Computed values

crystal, case, theory, remark, (+3/+2) charge transition level above the a-InGaZn₄O₇ VBM [eV]
W on Zn's site with added H near the interface of amorphous Al2O3 on amorphous InGaZn4O7, 0.0 Å into the amorphous Al2O3 from interface 1, HSE06, one site in one model; one charge is only metastable; the glass itself may hold the carrier; the passivant doesn't stay bonded at the defect; includes a wider rearrangement of the stack; its depth differs with its charge; this method missed its lab check, 2.64